Calculated properties

CrPtNi3 [C2/m], (100) surface, 6.3 Å film / WC (remark: doubtful) / density of states within about 0.2 eV of the Fermi level 1.561 states/eV per atom
Cl1 Cs1 F6(11-20) surface [R-3m, No. 166], thickness t = 14.3 Å / r2SCAN meta-GGA / surface energy 0.13 J/m2
Ba5 O14 V5 [P-3m1, No. 164], Ca at the Ba position (9-fold site), substituted fraction x = 1/5 / MS0 (remark: doubtful: it includes the strain energy of another functional's geometry) / substitution energy 0.68 eV
alpha-magnesium sesquicarbide(001) surface, thickness t = 5.6 Å / SCAN / computed smallest direct gap 1.007 eV
Al1 Au2 Sr2(100) surface [Fdd2, No. 43], thickness t = 8.1 Å / DFT-LDA / work function 2.45 eV
L21 ScPt2In / vdW-DF3-opt1 / density of states within about 0.2 eV of the Fermi level 0.456 states/eV per atom / mean Fermi velocity 7.493 10⁵ m/s
LaOAt [P4/nmm], sheet, 2 layers / PET-MAD-S 1.6+D3(BJ) (machine-learned potential) / cleavage energy 0.34 J/m2
Fe4 Ta1 Zn1 [F-43m, No. 216] / HSE06 hybrid DFT / density of states within about 0.4 eV of the Fermi level 0.550 states/eV per atom / spin polarisation near the Fermi level -43.00 % / largest spin moment on one atom 2.774 μB
monoclinic strontium orthosilicate, H at the O position (site 3 of 4), substituted fraction x = 1/16 / AM05 (remark: doubtful: it includes the strain energy of another functional's geometry) / substitution energy 6.36 eV
Pd3AuTe8 [C2/m], neutral Au-on-Pd antisite (site 2 of 2), 36-atom cell / DFT (PBEsol) / density of states within about 0.4 eV of the Fermi level 0.507 states/eV per atom
Mn1 Si1 Sr1, (100) film, ca. 10 Å thick, in the ordered crystal's own setting / optPBE-vdW / density of states within about 0.2 eV of the Fermi level 0.672 states/eV per atom / spin polarisation near the Fermi level -20.96 % / largest spin moment on one atom 2.459 μB
As3 Ga3 Ti10 [P-62m, No. 189], vanadium at the Ti position (next to 2 As, 3 Ga and 10 Ti), substituted fraction x = 1/20 / r2SCAN+rVV10 / density of states within about 0.4 eV of the Fermi level 0.677 states/eV per atom / spin polarisation near the Fermi level 4.81 % / largest spin moment on one atom 1.508 μB
Ag1 F2 Na1(010) surface [R-3m, No. 166], thickness t = 9.8 Å / DFT (PBEsol) / mean distance to the nearest neighbour 2.083 Å / distance between the film's outermost nuclei 8.088 Å / shortest distance between two atoms 2.032 Å
La2 Ni1 Y1 [P4mm, No. 99] / DFT (PBEsol) / volume 26.6 Å³/atom
Au1 Cs1 Se2 Te1(001) surface [C2/c, No. 15], thickness t = 10.9 Å / HSE06 hybrid DFT / ionization potential 5.40 eV
TaWN2 [Cmc21], (110) surface, 12.2 Å film / PET-MAD-S 1.6 (machine-learned potential) / surface energy 2.23 J/m2
Mg2CdZnO4 [P3m1], (11-20) surface, 5.0 Å film / r2SCAN meta-GGA / surface energy 1.21 J/m2
Pt2Bi3Te [P-3] / r2SCAN meta-GGA / density of states within about 0.4 eV of the Fermi level 0.438 states/eV per atom
half-Heusler TiNiGe(110) surface, thickness t = 7.9 Å / DFT (PBEsol) / electron affinity 4.10 eV
Cd1 S3 Se3 Zn5 [R3, No. 146] / HSE06 hybrid DFT / computed widest gap near the Fermi level 2.256 eV / computed gap between filled and empty levels 2.256 eV
AlNbO4 [C2/c], (010) surface, 5.0 Å film / r2SCAN+rVV10 / computed smallest direct gap 3.803 eV
Ca1 O6 Y2 Zr1 [R3, No. 146], Ba at the Y position (site 2 of 2), substituted fraction x = 1/8 / HSE06 hybrid DFT / computed widest gap near the Fermi level 5.646 eV / computed gap between filled and empty levels 0.210 eV / net spin moment of the cell 1 μB / largest spin moment on one atom 0.199 μB
B2 Ni3 Pt2(110) surface [C2/m, No. 12], thickness t = 8.4 Å / r2SCAN meta-GGA / surface energy 2.53 J/m2
Al2 Ti1 V1(100) surface [I4/mmm, No. 139], thickness t = 9.6 Å / HSE06 hybrid DFT / density of states within about 0.2 eV of the Fermi level 0.549 states/eV per atom